DFT results

Compound & Space group & Method & κ$_l$,avg (300 K) [W/(m K)] & Average κ$_L$ at room temperature (isotopically pure) [W/(m K)] \\
\hline
Ga$_5$AlP$_6$ & C222 & PET-OMat-S (machine-learned potential) & 47.17 & 48.75 \\